First-principles data

## HoMg(110) deposited on RuAs2(010)
r2SCAN+rVV10 results
shortest distance across the interface: 2.56 Å
interface dipole (ID): -1.19 eV

## cubic C(110) deposited on CrSi2(10-10)
r2SCAN+rVV10 results
shortest distance across the interface: 1.97 Å

## P4/mmm MnPt(110) on Cmm2 V2MoO8(010)
r2SCAN+rVV10 results
shortest distance across the interface: 1.95 Å
interface dipole (ID): -1.44 eV

## Rb2CaH4(001) deposited on SiO2(110) (I-42d), coincidence cell 2
r2SCAN+rVV10 results
shortest distance across the interface: 1.47 Å

## Pt(100) deposited on cubic SrZrO3(100)
r2SCAN+rVV10 results
shortest distance across the interface: 2.08 Å
interface dipole (ID): 2.03 eV

## ScPd3(110) deposited on MgV2O6(001)
r2SCAN+rVV10 results
shortest distance across the interface: 1.99 Å
interface dipole (ID): -0.866 eV

## LuMg(100) deposited on SrIn2P2(10-10)
r2SCAN+rVV10 results
shortest distance across the interface: 2.60 Å
interface dipole (ID): 0.164 eV

## Ag(111) deposited on Na3P(0001)
r2SCAN+rVV10 results
shortest distance across the interface: 2.65 Å
interface dipole (ID): 2.71 eV

## Pm-3n W(110) on F-43m InP(110)
r2SCAN+rVV10 results
shortest distance across the interface: 2.35 Å
interface dipole (ID): -0.730 eV

## Fe(110) deposited on AlAs(110)
r2SCAN+rVV10 results
shortest distance across the interface: 2.43 Å
interface dipole (ID): 0.602 eV

## Co2Si(101) deposited on Ge4As2Te7(0001)
r2SCAN+rVV10 results
shortest distance across the interface: 2.40 Å
interface dipole (ID): 0.258 eV

## P6/mmm SrPd5(10-10) on P-3m1 CaMg2As2(10-11)
r2SCAN+rVV10 results
shortest distance across the interface: 2.44 Å
interface dipole (ID): 2.21 eV